Computed values

[DFT-PBEsol] Al₂InGa₃P₆ (space group Cm): ΔE_mix vs. Cm InGaP₂ and Cm AlGaP₂ = 4.001 meV per atom, direction-averaged hole mass mh (harmonic mean) = 0.259 m₀